{"formula": "α-quartz silicon dioxide", "case": "H-F pair (Hᵢ–F_O), μ_tot(q = -1) = 1 μB, μ_tot(q = -2) = 0 μB", "xc": "HISS", "remark": "it has rearranged away from the named sites; one charge is never the lowest (negative U); the pair isn't bound at some charges; such values missed their lab check", "vertical photoionization energy for electron emission from charge state -2 [eV]": 3.80, "classical (Franck-Condon) emission energy for radiative hole capture at charge -2 [eV]": 5.17}
{"formula": "β-gallium(III) oxide", "sg": "C2/m", "case": "vacancy-S pair (VGa–SO), Ga site with 4 O neighbours at a mean 1.84 Å and O site with 3 Ga neighbours at a mean 1.91 Å, magnetic moment 0 μ_B at q = -1 and 1 μ_B at q = -2, metastable configuration at q = -1", "xc": "DD-r²SCAN", "remark": "the same atoms are lower as another defect; a lower electronic state was found; one charge is never the lowest (negative U); such values missed their lab check", "vertical photoionization energy for electron emission from charge state -2 [eV]": 4.74}
{"formula": "monoclinic zirconium dioxide", "sg": "P2₁/c", "case": "Pt replacing Zr (PtZr), overall spin moment 1 μB when the defect charge is -3, 0 μB when it is -4, metastable arrangement when it is -4", "xc": "DD-r²SCAN", "remark": "one charge is never the lowest (negative U); it has rearranged away from the named sites; a lower electronic state was found; such values missed their lab check", "vertical photoionization energy for electron emission from charge state -4 [eV]": 2.51}
{"formula": "rutile (titania)", "case": "Hg replacing Ti (HgTi), overall spin moment 0 μB when the defect charge is 0, 1 μB when it is -1, metastable arrangement when it is 0", "xc": "r2SCAN", "remark": "one charge is never the lowest (negative U); depends on the cell's size; the host also self-traps holes; such energies were too low in their lab check", "E_opt (vertical), hole photoionization to the valence band from charge 0 [eV]": 1.09}